compound, space group, system, method, result
Ni2Si, "Pnma, no. 62", "Na_{i} diffusion, lattice parameters b < a < c", r2SCAN, Bader charge on Na at the saddle point 0.73 e; magnetic moment of Na at the transition state 0 μB; saddle-point relaxation volume 26.7 Å³; nearest sodium-nickel distance at the transition state 2.22 Å; nearest sodium-silicon distance at the transition state 2.41 Å
wurtzite ZnO, "P6_3mc, no. 186", "indium–sodium complex (InZn–NaZn), charge 0, atom: Na with 4 O at 2.15 to 2.21 Å, part of the defect", r2SCAN, net Bader charge on Na in the ground state 0.84 e
Al3Nb, "I4/mmm, no. 139", sodium incorporated on the niobium sublattice (NaNb), r2SCAN, partial charge on sodium from Bader analysis 0.74 e; magnetic moment on the Na atom 0 μB; Ω_rel 7.7 Å³; nearest Na–Al separation 2.75 Å
Os, P63/mmc, "Na migration by the vacancy mechanism, on Os's site, paired with a vacancy of Os", r2SCAN, Bader charge on Na at the saddle point 0.75 e; magnetic moment of Na at the transition state 0 μB; saddle-point relaxation volume 2.0 Å³; nearest sodium-osmium distance at the transition state 2.67 Å